## (010) LiMgMnIn12Ga2As16 surface in Fmm2, #42
r2SCAN results
molecular H2O adsorption energy (DFT, r2SCAN): -0.78 eV

## Al23VTe14S22 in P1, (010) surface
r2SCAN results
molecular H2O adsorption energy (DFT, r2SCAN): -1.61 eV